Calculated properties

With r2SCAN+rVV10, we obtain for orthorhombic zirconium titanium nitride (ZrTi2N3) in Immm (-2% biaxial strain in the (001) plane) a density of states within about 0.2 eV of the Fermi level of 0.402 states/eV per atom.
Calculations on 1T-tantalum disulfide (-0.5% uniaxial strain along [1-100]) with PBE+D3(BJ) yield a density of states within about 0.2 eV of the Fermi level of 0.461 states/eV per atom, a mean Fermi velocity of 5.637 10⁵ m/s, an energy relative to the unstrained cell of 0.224 meV/atom and a uniaxial stress, positive in tension of -0.875 GPa.
With PBE, we obtain for SrCaCu2Sb2 in P-3m1 (-2% uniaxial strain along [0001]) (remark: doubtful) a density of states within about 0.2 eV of the Fermi level of 0.053 states/eV per atom.
Calculations on tetragonal Fe2CoNi intermetallic in P4/mmm (+1% biaxial strain in the (001) plane, other dimensions held) with PBEsol yield a density of states within about 0.2 eV of the Fermi level of 1.099 states/eV per atom, a mean Fermi velocity of 2.918 10⁵ m/s, a spin polarisation near the Fermi level of -7.30 % and a largest spin moment on one atom of 2.353 μB.
Calculations on tetragonal iron selenide in P4/nmm with optB88-vdW (remark: not the ground state; doubtful) yield a density of states within about 0.2 eV of the Fermi level of 0.707 states/eV per atom and a mean Fermi velocity of 2.501 10⁵ m/s.
Calculations on monoclinic HfZr4C2N3 in Cm (-0.8% biaxial strain in the (001) plane) with PBE yield a density of states within about 0.2 eV of the Fermi level of 0.249 states/eV per atom, an energy relative to the unstrained cell of 2.676 meV/atom and a mean in-plane stress, positive in tension of -4.407 GPa.
With AM05, we obtain for cubic niobium nitride a density of states within about 0.2 eV of the Fermi level of 0.501 states/eV per atom, a mean Fermi velocity of 8.181 10⁵ m/s and an energy relative to the wurtzite structure of -255.4 meV/atom.
With PBE, we obtain for hexagonal SbAgSn2Bi2 in P-6m2 (remark: doubtful: the k-mesh, or the interpolation on it, may be too coarse) a density of states within about 0.2 eV of the Fermi level of 0.484 states/eV per atom.
Calculations on SnGeO2S2 in Cmmm (at 16 GPa) with LDA (remark: doubtful) yield a density of states within about 0.2 eV of the Fermi level of 0.091 states/eV per atom.
Calculations on hexagonal platinum silicide in P63mc with PW91 (remark: doubtful) yield a density of states within about 0.2 eV of the Fermi level of 0.323 states/eV per atom and a mean Fermi velocity of 9.365 10⁵ m/s.
With PBEsol, we obtain for rhombohedral CdHg4SeTe4 in R-3m (remark: doubtful) a density of states within about 0.2 eV of the Fermi level of 0.505 states/eV per atom.
With PBE, we obtain for Co3NiSi4 in R3 (+3% uniaxial strain along [1-100]) a density of states within about 0.2 eV of the Fermi level of 0.405 states/eV per atom, an energy relative to the unstrained cell of 7.926 meV/atom and a uniaxial stress, positive in tension of 7.569 GPa.
With PBEsol, we obtain for tetragonal ordered Al0.75In0.25 in I4/mmm (-2% biaxial strain in the (001) plane) a density of states within about 0.2 eV of the Fermi level of 0.431 states/eV per atom.
Calculations on tetragonal Mn3Al intermetallic in I4/mmm (+1% biaxial strain in the (001) plane) with r²SCAN yield a density of states within about 0.2 eV of the Fermi level of 0.571 states/eV per atom, a mean Fermi velocity of 2.904 10⁵ m/s, a spin polarisation near the Fermi level of -67.93 % and a largest spin moment on one atom of 3.693 μB.
Calculations on a two-dimensional crystal of silver fluoride with WC yield a density of states within about 0.2 eV of the Fermi level of 0.503 states/eV per atom.
Calculations on tetragonal ordered Hf0.5Zr0.5N in P4/mmm (+0.8% biaxial strain in the (001) plane) with PBEsol yield a density of states within about 0.2 eV of the Fermi level of 0.312 states/eV per atom, a mean Fermi velocity of 10.03 10⁵ m/s, an energy relative to the unstrained cell of 2.644 meV/atom and a mean in-plane stress, positive in tension of 5.003 GPa.